| crystal | case | functional | remark | result |
|---|---|---|---|---|
| Al-doped polar orthorhombic ZrO2 (Pca2₁) with Al on 6.25% of cation sites, compensating vacancies on 1.56% of O sites, and the dopants filling adjacent cation planes normal to b in turn | cell and ions relaxed to zero stress, Zr30Al2O63 cell, single-domain state, 1 along the long axis, 3 along P measured from the fluorite phase | LDA | not checked against measurements | elastic constant C11 343 GPa; elastic constant C22 385 GPa; elastic constant C33 383 GPa; elastic constant C23 131 GPa; elastic constant C13 115 GPa; elastic constant C12 145 GPa |
| polar orthorhombic (Pca21) ZrO2 with Y on 3.12% of the cation sites, Sc on 3.12% of the cation sites and compensating vacancies on 1.56% of the O sites | stress-free, one quasi-random Zr30YScO63 cell, single domain, axis 1 the long one and 3 along the polarization as counted from fluorite | PBEsol | not checked against measurements | elastic constant C11 350 GPa; elastic constant C22 365 GPa; elastic constant C33 362 GPa; elastic constant C23 126 GPa; elastic constant C13 113 GPa; elastic constant C12 143 GPa |
| Al0.83Sc0.17N in the wurtzite structure with 2.08% of its cations and 2.08% of its nitrogen atoms removed to form compensating vacancies | fully relaxed, single Al39Sc8N47 SQS, single domain | r²SCAN | - | elastic constant C11 325 GPa; elastic constant C12 138 GPa; elastic constant C13 111 GPa; elastic constant C33 251 GPa; elastic constant C44 101 GPa |
| wz-GaN with a cation-site Y concentration of 25% | fully relaxed, single Ga36Y12N48 SQS, single domain | HSE06 | not checked against measurements | elastic constant C11 266 GPa; elastic constant C12 129 GPa; elastic constant C13 114 GPa; elastic constant C33 248 GPa; elastic constant C44 74 GPa |
| polar o-HfO2 with 3.12% of the cations replaced by Ca and 1.56% of the O sites left vacant as compensation | σ = 0, Hf31CaO63 SQS (one configuration), monodomain, direction 1 = longest axis, direction 3 = +P defined from the fluorite structure | LDA | not checked against measurements | elastic constant C11 412 GPa; elastic constant C22 401 GPa; elastic constant C33 395 GPa; elastic constant C23 137 GPa; elastic constant C13 135 GPa; elastic constant C12 168 GPa |
| polar o-Hf0.5Zr0.5O2 with 3.12% of the cations replaced by Mg and 1.56% of the O sites left vacant as compensation | single-domain (111) epitaxial film at +2% in-plane biaxial strain, single Zr16Hf15MgO63 SQS, 1 ∥ long axis, 3 ∥ polarization defined relative to the fluorite phase | LDA | not checked against measurements | elastic constant C11 320 GPa; elastic constant C22 381 GPa; elastic constant C33 382 GPa; elastic constant C23 123 GPa; elastic constant C13 99 GPa; elastic constant C12 125 GPa |
| wz-ZnO with a cation-site Sr concentration of 33.3% | fully relaxed, single Zn32Sr16O48 SQS, single domain | r²SCAN+rVV10 | not checked against measurements; linear only in small strains | elastic constant C11 101 GPa; elastic constant C12 70 GPa; elastic constant C13 73 GPa; elastic constant C33 114 GPa; elastic constant C44 17 GPa |
| wurtzite GaN with Sr on 4.17% of the cation sites and Hf on 4.17% of the cation sites | stress-free, one quasi-random Ga44Sr2Hf2N48 cell, single domain | r²SCAN | not checked against measurements | elastic constant C11 320 GPa; elastic constant C12 130 GPa; elastic constant C13 102 GPa; elastic constant C33 335 GPa; elastic constant C44 86 GPa |
| polar o-HfO2 with 12.5% of the cations replaced by Tm and 3.12% of the O sites left vacant as compensation | σ = 0, Hf28Tm4O62 SQS (one configuration), monodomain, direction 1 = longest axis, direction 3 = +P defined from the fluorite structure | HSE06 | not checked against measurements | elastic constant C11 333 GPa; elastic constant C22 392 GPa; elastic constant C33 396 GPa; elastic constant C23 131 GPa; elastic constant C13 103 GPa; elastic constant C12 137 GPa |
| polar o-HfO2 with 3.12% of the cations replaced by Sr and 1.56% of the O sites left vacant as compensation | single-domain (001) epitaxial film at +1% in-plane biaxial strain, single Hf31SrO63 SQS, 1 ∥ long axis, 3 ∥ polarization defined relative to the fluorite phase | r²SCAN | not checked against measurements | elastic constant C11 303 GPa; elastic constant C22 377 GPa; elastic constant C33 371 GPa; elastic constant C23 115 GPa; elastic constant C13 85 GPa; elastic constant C12 104 GPa |
| polar o-ZrO2 with 3.12% of the cations replaced by Zn and 1.56% of the O sites left vacant as compensation | single-domain (111) epitaxial film at -2% in-plane biaxial strain, single Zr31ZnO63 SQS, 1 ∥ long axis, 3 ∥ polarization defined relative to the fluorite phase | PBEsol | not checked against measurements | elastic constant C11 382 GPa; elastic constant C22 368 GPa; elastic constant C33 354 GPa; elastic constant C23 127 GPa; elastic constant C13 126 GPa; elastic constant C12 160 GPa |
| polar o-HfO2 with 18.8% of the cations replaced by La and 4.69% of the O sites left vacant as compensation | σ = 0, Hf26La6O61 SQS (one configuration), monodomain, direction 1 = longest axis, direction 3 = +P defined from the fluorite structure | HSE06 | not checked against measurements; the polar phase is strongly distorted | elastic constant C11 307 GPa; elastic constant C22 342 GPa; elastic constant C33 341 GPa; elastic constant C23 122 GPa; elastic constant C13 100 GPa; elastic constant C12 110 GPa |